N2O adsorbed on Rh(111) precovered with 1.3 hfac per nm², 1.57 nm² cell, hfac: hexafluoroacetylacetonate by rev-vdW-DF2 (remark: this method missed its lab check on clean surfaces) -> Ead (negative = bound) -0.49 eV
SiHCl₃ + bare TiN(111) (Ti-terminated) system, coverage 1.08 × 10¹⁴ cm⁻², molecular state by r²SCAN+rVV10 in VASP (remark: this method missed its lab check; the slab's magnetism is unchecked; the slab's magnetism is probably much exaggerated; at best metastable, as a reacted form is lower in r2SCAN+rVV10) -> energy of adsorption, negative when adsorption is favorable -0.71 eV
SiH3N(CH3)2 adsorbed on Ru/Si-terminated CsCl-type RuSi(110) precovered with 4.1 N(CH3)2 per nm², supercell area of 0.97 nm² by rev-vdW-DF2 (remark: this method missed its lab check on clean surfaces; the surface itself rearranges; the layer rearranges into a higher form than its reference, and a lower one may exist; a pose with a barely broken bond is lower; an adsorbed state may be short-lived) -> Ead (negative = bound) -0.88 eV
cyclo[CH(SiCl3)CHCHCHCH] adsorbed on Si-terminated Mo5Si3(110) by optB88-vdW//rev-vdW-DF2 (remark: the same calculation in rev-vdW-DF2 missed its lab check) -> Ead (negative = bound) -1.68 eV, formation energy referenced to gas-phase HCl, SiH₄, CH₄ and H₂ 1.64 eV